silver copper oxide (AgCuO$_2$) [#12] was studied in HSE06 + spin-orbit coupling, where its conduction-band effective mass along the lightest axis equals 0.72 m0, its electron effective mass along the heaviest direction equals 5.9 m0, its electron effective mass m$_n$* (density of states) equals 3.1 m0, its effective conduction band density of states (300 K) equals 1.4e+20 per cm³, its m$_h$ equals 1.2 m0 and its hole effective mass along the lightest direction equals 0.56 m0. Within r2SCAN+rVV10, cesium titanium sulfide (Cs$_2$Ti$_2$S$_9$) [#146] is found to have a modulus of elasticity in shear of 8.8 GPa, a modulus of elasticity of 22.9 GPa, a Poisson ratio of 0.30, a ρ$_{calc}$ of 3.09 g cm⁻³, a bulk modulus (K) of 17.9 GPa and an A$_U$ of 2.2. francium technetium fluoride (FrTcF$_6$) [#166] was studied in r2SCAN, where its enthalpy of formation equals -2.6 eV atom⁻¹. Bi4(P2Se6)3 [P21/c] was studied in r2SCAN+rVV10, where its m$_{dh}$* equals 2.8 m0, its effective density of states in the valence band at 300 K equals 1.2e+20 per cm³ and its energy separation ΔE to the next valence band equals 0.00 eV.